DFT-r2SCAN run on Ca4Pt7Ge6 in Im-3m finished: shear modulus = 63.5 GPa, Young's modulus = 160 GPa, Poisson ratio = 0.26, density = 10.7 g/cm³, hydrostatic bulk modulus = 113 GPa, universal anisotropy index = 0.17
r2SCAN+rVV10 run on monoclinic C4H4BrKN2O3 in P21/c, no. 14 finished: gap slope with pressure = 13.6 meV/GPa, theoretical gap slope with log volume = -0.26 eV, theoretical least direct gap slope with log volume = -0.26 eV, hydrostatic bulk modulus = 19.1 GPa
DFT-r2SCAN run on orthorhombic Ca3Ru2Ga9 in Immm, no. 71 finished: states at the Fermi level = 0.52 per eV per atom
DFT-r2SCAN run on cubic Co3Al in Fm-3m, no. 225 finished: interband ε2 (0.5 eV) = 14, interband ε2 (0.75 eV) = 9.7, interband ε2 (1 eV) = 25, interband ε2 (1.25 eV) = 30, interband ε2 (1.5 eV) = 24, interband ε2 (2 eV) = 12
r2SCAN+rVV10 run on K3HfS3 in C2/m finished: mean Bader charge (K) = 0.80 e, mean Bader charge (Hf) = 1.74 e, mean Bader charge (S) = -1.38 e
DFT-r2SCAN run on monoclinic Ag3BiF6 in P21/c, no. 14 finished: elastic constant (C11) = 63.4 GPa, elastic constant (C12) = 64.5 GPa, elastic constant (C13) = 37.8 GPa, elastic constant (C22) = 83.7 GPa, elastic constant (C23) = 43.2 GPa, elastic constant (C33) = 50.3 GPa
DFT-r2SCAN run on tetragonal CaAu2Ge2 in I4/mmm, no. 139 finished: reflectance (450 nm) = 43 %, reflectance (550 nm) = 54 %, reflectance (633 nm) = 63 %, reflectance (650 nm) = 63 %
DFT-r2SCAN run on monoclinic Co2Rh4Ir3 in C2/m, no. 12, Mössbauer signal from 193Ir nuclei finished: mean isomer shift against Ir metal = 0.70 mm/s
r2SCAN+rVV10 run on La3Se2S in P-3m1 finished: wavelength (dip in reflectance) = 550 nm, reflectance (dip in reflectance) = 20 %
r2SCAN+U run on K3PbMn2F9 in P-3m1 finished: nearest neighbours (Mn–F) = 2.07 Å, nearest neighbours (Pb–F) = 2.40 Å, nearest neighbours (K–F) = 2.78 Å
DFT-r2SCAN run on orthorhombic SrLaGa4 in Immm, no. 71 finished: colour CIELAB (L*) = 71, colour CIELAB (a*) = 5, colour CIELAB (b*) = -5, colour CIELAB (C*) = 7
r2SCAN+rVV10 run on PdTeSe3 in P-1 finished: nearest neighbours (Se–Se) = 2.37 Å, nearest neighbours (Pd–Se) = 2.44 Å, nearest neighbours (Te–Se) = 2.58 Å
r2SCAN+rVV10 run on triclinic C11H9AgClN3S in P-1, no. 2 finished: hole mass (at 13° from [01−1]) = 8.0 m_e, hole mass (at 17° from [110]) = 10 m_e
DFT-r2SCAN run on Ni6AlSi in P4/mmm finished: mean Bader charge (Ni) = -0.41 e, mean Bader charge (Al) = 2.02 e, mean Bader charge (Si) = 0.41 e
r2SCAN+rVV10 run on orthorhombic Ta2Sb2S7 in Imm2, no. 44 finished: mean Bader charge (Ta) = 1.94 e, mean Bader charge (Sb) = 1.12 e, mean Bader charge (S) = -0.87 e
DFT-r2SCAN run on monoclinic Mg8Cu2In in C2/m, no. 12 finished: theoretical band gap = 0.00 eV